{"compound": "TiBaF6", "space_group": "R-3", "method": "DFT (r2SCAN)", "NN Ti–F separation [Å]": 1.87, "NN Ba–F separation [Å]": 2.64}